{"compound": "monoclinic HfO2", "space_group": "P21/c", "system": "S on O's site next to W on Hf's site, charge +1, spin 1/2, on the O site with 4 Hf at a mean 2.20 Å, about C1 symmetry, nucleus: Hf with 6 O at 2.00 to 2.36 Å and 1 S at 2.48 Å, 3.77 Å from the atom with the most spin", "method": "DD-PBE0 on HSE06 geometries", "remark": "hardly checked against measurements for such a metal; the isotropic part lacks core polarization", "¹⁷⁷Hf Fermi contact hyperfine interaction [MHz]": 17.1, "dipolar ¹⁷⁷Hf hyperfine coupling constant T (A∥ = a_iso + 2T) [MHz]": 0.98}
{"compound": "WO2Cl2 on tetragonal WSi2(112), Si-terminated, precovered with N(CH3)2 (4.0 nm⁻²)", "system": "1.24 nm² surface supercell", "method": "rev-vdW-DF2", "remark": "this method missed its lab check on clean surfaces; the surface itself rearranges; the layer rearranges into a higher form than its reference, and a lower one may exist", "energy of adsorption (negative = exothermic) [eV]": -1.49}
{"compound": "lone Bi adatom on an octahedrally coordinated (1T) ZrS2 monolayer", "method": "transition-state theory on PBEsol", "remark": "the same calculation in r2SCAN+rVV10 missed its lab check on barriers; the prefactor is assumed, and may be tenfold off", "single-path hopping rate in the most favourable direction at 25 °C [s⁻¹]": 650000, "single-path hopping rate in the most favourable direction at 100 °C [s⁻¹]": 2.1e+07, "single-path hopping rate in the most favourable direction at 250 °C [s⁻¹]": 1.1e+09, "single-path hopping rate in the most favourable direction at 400 °C [s⁻¹]": 1.1e+10}
{"compound": "monoclinic ZrO2", "space_group": "P21/c", "system": "La on Zr's site next to Y on Zr's site, charge -1, spin 1/2, about C1 symmetry, nucleus: Zr with 7 O at 2.02 to 2.37 Å, 2.08 Å from the atom with the most spin", "method": "DD-PBE0 on HSE06 geometries", "remark": "this charge is never the stable one", "quadrupolar coupling constant of ⁹¹Zr [MHz]": -45.9, "Voronoi spin population of the atom [electrons]": -0.016}